Computed values

HfCl4 adsorbed on a full inhibitor layer of ethanol (bound by EtOH + OH* → C2H5O* + H2O; 4.7 per nm²), less one molecule per cell, on amorphous Ta₂O₅ with 4.7 OH/nm² (1.27 nm² surface unit cell, gas-phase pressure of 10 Pa) was studied in transition-state theory on ωB97M-V//r2SCAN+rVV10 (remark: not checked against measurements; one patch of a glass that a learned potential made; the slab has a lower form; with estimated vibrations), where its log10 θeq of the intact molecule at 250 °C, neglecting reactions equals 0.0.

Within DFT-r2SCAN, iridium (space group Fm-3m) (under equibiaxial tensile strain in the (110) plane, relaxed along the normal) is found to have a separation r(Ir–Ir) of the neighboring atoms pulled apart most when biaxially strained by 0% of 2.718 angstrom, a separation r(Ir–Ir) of the neighboring atoms pulled apart most when biaxially strained by 0.8% of 2.739 angstrom, a separation r(Ir–Ir) of the neighboring atoms pulled apart most when biaxially strained by 2% of 2.772 angstrom, a separation r(Ir–Ir) of the neighboring atoms pulled apart most when biaxially strained by 4% of 2.826 angstrom and a separation r(Ir–Ir) of the neighboring atoms pulled apart most when biaxially strained by 6% of 2.881 angstrom.

rutile TiO₂ with 2 Ti replaced by Al and 1 oxygen vacancy in a supercell of 16 formula units (most energetically favorable configuration examined, (101) film with -2% biaxial misfit strain, symmetry P1) was studied in DFT-PBEsol (remark: not checked against measurements; the rutile cell can't hold a distortion that may lower it; for one orientation of the dopants), where its ΔE_strain relative to the unstrained structure equals 25.8 meV per formula unit and its average in-plane stress (tensile positive) equals -7.0 GPa.

Within r2SCAN + harmonic transition-state theory, a Si dangling bond (backed by three Si, a centre of the Pb family) near the interface of SiO₂/Si(001) (0.9 Å into the Si from interface 1, total charge +1, reaction: Si-H + H in a bond of the channel → bare Si + H2) (remark: one path at one site in one model; the H2 is bound to the site; may include a change elsewhere in the stack; only H's modes are counted; no tunnelling; the same calculation in HSE06 missed its lab check) is found to have a forward H/D kinetic isotope effect at 125 °C of 3.2, a forward H/D kinetic isotope effect at 400 °C of 2.0, a kH/kD for the reverse reaction at 125 °C of 4.1 and a kH/kD for the reverse reaction at 400 °C of 2.6.

Cu₂ScAl (space group Fm-3m) (orientation-averaged, single crystal, diffuse surface scattering (p = 0)) was studied in RPBE + a Boltzmann size-effect model (remark: not checked against measurements; its bulk resistivity comes from a calculation that missed its lab check), where its electrical resistivity as a 5 nm thin film at 295 K equals 27.9 uOhm cm, its electrical resistivity as a 10 nm thin film at 295 K equals 21.4 uOhm cm, its electrical resistivity as a 20 nm thin film at 295 K equals 18.0 uOhm cm and its electrical resistivity as a 50 nm thin film at 295 K equals 16.0 uOhm cm.

the COS/NiSi(010) adsorption system, bare substrate, Pnma axes with b < a and b < c (0.89 intact molecules per nm²) was studied in r2SCAN+rVV10 (remark: the thin slab distorts; the surface is metastable, as it has a lower form), where its slab deformation energy equals 0.30 eV, its E_def(adsorbate) equals 3.52 eV, its interaction energy between the deformed adsorbate and the deformed surface equals -5.65 eV, its nonlocal correlation contribution to the adsorption energy (dispersion) equals -0.32 eV, its ΔZPE of adsorption equals 0.01 eV and its highest harmonic vibrational frequency of the adsorbate equals 1143 cm-1.

Within DFT-r2SCAN, an O atom (bonded to 1 Ga and 2 Zn; 3.12 Å from the defect) at interstitial H (charge -1; as H on metal; nearest metals Ga at 1.6 Å, Zn at 1.9 Å, Zn at 2.6 Å, Ga at 2.7 Å and Ga at 3.1 Å) in amorphous multicomponent oxide with In, Ga and Zn cations in a mole ratio of 1:3:6 (remark: such values missed their lab check; a learned potential made the glass; usually not the lowest form at this charge) is found to have an oxygen-17 quadrupolar coupling C_Q of 5.19 MHz and an electric-field-gradient (EFG) asymmetry η of 0.13.

Within r2SCAN + harmonic transition-state theory, a Si dangling bond (back-bonded to two Ge and one O) near the HfO₂/SiO₂/Si₀.₇₅Ge₀.₂₅(001) interface with Si₀.₇₅Ge₀.₂₅ strained to Si (0.4 Å into the Si0.75Ge0.25 from interface 4, the lower (001) face of Si0.75Ge0.25 against SiO2, total charge -1, reaction: Si-H + H in a bond of the channel → bare Si + H2) (remark: one path at one site in one model; the bonds that change differ from those named; an end point may not be fully relaxed; the products have a lower arrangement; only H's modes are counted; no tunnelling; the same calculation in HSE06 missed its lab check) is found to have a kH/kD for the reverse reaction at 125 °C of 3.3 and a kH/kD for the reverse reaction at 400 °C of 2.5.

a freestanding anatase-phase (I41/amd) TiO₂ nanosheet with (110) faces and 13 cation layers (clean surface) was studied in r2SCAN+rVV10 (remark: not checked against measurements), where its mean QTAIM charge of the cations in cation plane 7 from the surface (top and bottom averaged) equals 2.36 e.

Within ωB97M-V//ωB97X-D3(BJ), the gas-phase dissociative electron attachment e⁻ + GaMe2(NiPr2) → GaMe(NiPr2)⁻ + CH3 (remark: not checked against measurements) is found to have a thermodynamic threshold energy at 0 K of 2.02 eV.

Within r2SCAN+rVV10, polar orthorhombic (Pca21) ZrO2 with La on 6.25% of the cation sites and W on 3.12% of the cation sites (stress-free, one quasi-random Zr29La2WO64 cell) is found to have an effective coordination number around La of 6.8, a mean bond length around La of 2.376 angstrom, an effective coordination number around Zr of 6.6, a mean bond length around Zr of 2.147 angstrom, an effective coordination number around W of 5.9 and a mean bond length around W of 1.955 angstrom.

nitrogen adatom on the bare monoclinic ZrO₂ (-111) facet (adsorbate loading of 0.75 per nm²) was studied in r2SCAN+rVV10 (remark: a bond of the surface opens), where its shortest N-Zr bond length between adsorbate and surface equals 2.10 angstrom and its shortest N-O bond length between adsorbate and surface equals 1.29 angstrom.

Within transition-state theory with Eckart tunneling on PBE0-D3(BJ)//ωB97X-D3(BJ), the gas-phase ligand exchange NiCp2 + Al(CH3)3 → Ni(CH3)Cp + Al(CH3)2Cp (remark: not checked against measurements; one step's saddle wasn't found in DFT) is found to have a log10 k at 100 °C (high-pressure limit, k in cm³ molecule⁻¹ s⁻¹) of -22.1, a log10 k at 200 °C (high-pressure limit, k in cm³ molecule⁻¹ s⁻¹) of -19.1, a log10 k at 300 °C (high-pressure limit, k in cm³ molecule⁻¹ s⁻¹) of -17.7 and a log10 k at 400 °C (high-pressure limit, k in cm³ molecule⁻¹ s⁻¹) of -17.1.

the second transition state in the aqueous cleavage of the B-F bond of [B(OH)2F-F]⁻ by OH⁻ (3 further explicit waters, etchant at 1 mol/L, dissociative path; at this point: B-O forms and H transfer) was studied in ωB97M-V/SMD//B3LYP-D4 (remark: continuum solvation is poor at so high a charge), where its q_IAO(central B) equals 0.97 e, its IAO atomic charge on the departing F atom equals -0.72 e and its B-O WBO (bond being formed) equals 0.29.

Within r2SCAN-D4//ωB97X-D3(BJ), gaseous BCl(PH3) (name: chloro(phosphine)boron) (remark: not checked against measurements; a ground state's spin is unsure; the neutral has a lower form) is found to have a vertical ionisation energy (VIE) of 8.63 eV, an adiabatic ionization potential of 6.62 eV and an electron affinity (adiabatic, anion rearranged) of 3.43 eV.

The reaction HfCp(NMe2)3 → C11H22HfN3* + H* (by C-H scission; HfCp(NMe2)3 = (cyclopentadienyl)tris(dimethylamido)hafnium) at a full inhibitor layer of methanethiol (bound by MeSH → CH3S* + ½ H2; 8.1 per nm²), less one molecule per cell, on bare W(110) slab (1.48 nm² supercell) was studied in optB88-vdW//r2SCAN+rVV10 (remark: not checked against measurements; a product has no bond to the surface, and might desorb; the reference layer relaxed to a lower form), where its E(adsorbed products) − E(separated reactants) equals 0.54 eV.